Simulation summary

cubic CdPd₃O₄ (space group Pm3̄n, #223) | r2SCAN meta-GGA | O p-orbital weight at the Fermi level EF: 18 %